r2SCAN+rVV10 gives Ba2LaInS5 (space group Cmc21) a Ba 5p electron count per atom (filled states) of 6.0, a barycentre of the filled part of the Ba 5p band referenced to the valence band edge E$_v$ of -11.57 eV, a La 5d electron count per atom (filled states) of 1.8, a La 4f electron count per atom (filled states) of 0.2, a barycentre of the filled part of the La 4f band referenced to the valence band edge E$_v$ of -0.78 eV and an In 5s electron count per atom (filled states) of 1.0.
r2SCAN+rVV10 shifted to the HSE06 gap gives monoclinic K$_2$C$_4$O$_2$S$_2$·2H$_2$O (space group #14) an index of refraction for 589 nm light polarized perpendicular to the bc-plane of 1.90, a real part of the refractive index for E ∥ b at 589 nm of 1.92 and a refractive index along the c axis at 589 nm of 3.93.
r2SCAN+U gives trigonal CeSrNaF$_6$ (space group #143) a principal EFG component V$_{zz}$ at the Na site of 1.24 ×10²¹ V/m², an asymmetry parameter η of the Na EFG tensor of 0.00, a Na quadrupolar coupling constant C$_Q$ (absolute value) of 3.13 MHz, a highest-frequency Na NQR line of 1.57 MHz, a principal EFG component V$_{zz}$ at the Sr site of -0.94 ×10²¹ V/m² and an asymmetry parameter η of the Sr EFG tensor of 0.00.
r²SCAN predicts that tetragonal Ho$_2$Ge$_2$O$_7$ (remark: 4f levels left out) has a hull distance of 12 meV per atom and a mass per unit volume of 6.87 g/cm³.